GaAl2NP2 (Cm) was studied in PET-MAD-S 1.6 (machine-learned potential), where its bulk elastic modulus equals 107 GPa. Ca3Zn2Ga (P4/mmm) (+1% biaxial strain in the (100) plane) was studied in HSE06, where its DOS within ~0.2 eV of EF equals 0.492 states/eV per atom, its total energy per atom referenced to zero strain equals 0.972 meV atom⁻¹ and its mean biaxial stress (tension positive) equals 0.523 GPa. Within PET-MAD-S 1.6 (machine-learned potential), Cd5SSe3Te (R3m) (+1.2% uniaxial strain along [11-20]) (remark: without LO-TO splitting) is found to have a top zone-centre optical mode of 271 cm^-1. Rb2TlAsO4 (Imm2) was studied in PBEsol, where its bulk elastic modulus equals 27 GPa. Within PBEsol, Sr3Ca3Ag4Zn2 (C2/m) is found to have a bulk elastic modulus of 35 GPa. Within OFR2, ZrOSe (P4/nmm) (on the lattice of ZrOS) is found to have a calculated direct band gap of 0.413 eV. GeSSe (P3m1) was studied in HSE06+D3(BJ) (remark: doubtful), where its calculated energy gap equals 0.34 eV. IrNiCuAl3 (P4mm) was studied in HSE06, where its frequency of the lowest Γ-point optical mode (negative values denote imaginary frequencies) equals 106.8 cm^-1. Within SevenNet-l3i5 (machine-learned potential), Ag2CuGeS4 (I-4) is found to have a bulk elastic modulus of 59 GPa. Cs3Rb3Zn2HgTe3 (Imm2) was studied in PBEsol (remark: doubtful), where its electron effective mass equals 0.32 m_0. LaSeF (P6_3mc) was studied in SCAN, where its electron effective mass equals 1.46 m_0. the aluminum selenide Al2Se5 (I4/m) was studied in PET-MAD-S 1.6 (machine-learned potential), where its bulk elastic modulus equals 25 GPa.